Calculated properties

r²SCAN molecular dynamics run on monolayer of MoS₂ to which 1.4 H per nm² have been added, recoil ejection of H from the surface, kick along the outward normal to the H atom, which has 1 H-S bond to the surface and is outermost, 1.40 nm² cell at 0 K, one trajectory after a recoil of 1.239 eV finished: magnetisation integrated within the H's atomic spheres at t = 3.93 fs = 0.15 Bohr magnetons, magnetisation integrated within the H's atomic spheres at t = 10.21 fs = 0.32 Bohr magnetons, magnetisation integrated within the H's atomic spheres at t = 20.59 fs = 0.36 Bohr magnetons, magnetisation integrated within the H's atomic spheres at t = 31.17 fs = 0.38 Bohr magnetons